Calculated properties

Task: estimate the rev-vdW-DF2 result for MoH2Cp2 adsorbed on Mo(110) precovered with 1.1 (Cp) per nm² (1.75 nm² cell) (remark: this method missed its lab check on clean surfaces; it may split as it lands).
Answer: energy of adsorption (negative = exothermic) -4.31 eV

Task: estimate the ωB97X-D3(BJ) result for gaseous AlH3.
Answer: dipole moment 0.00 D

Q: What does ωB97M-V//ωB97X-D3(BJ) give for the dissociation of gaseous GaH₂(PH₃)⁺ into GaH(PH₃) and H⁺ (remark: not checked against measurements)?
A: The dissociation energy D_0 is 9.40 eV.

Q: What does r2SCAN+rVV10 give for the etch step (*Si)2(*SiH)SiH + HCl(g) → (*Si)2SiHCl + *SiH2 (HCl breaking the Si-Si dimer bond; doped with As; As in place of a subsurface Si, two bonds from the site) on Si(100)-(2×1), with one H on each dimer atom (1.18 nm² cell) (remark: a state is metallic, and so sensitive to the k-mesh)?
A: The zero-point vibrational energy (ZPVE) correction to the barrier height from the adsorbed state is -0.13 eV, the transition-state ZPVE relative to that of the separated reactants is -0.11 eV and the ZPE correction to the reactant adsorption energy is 0.02 eV.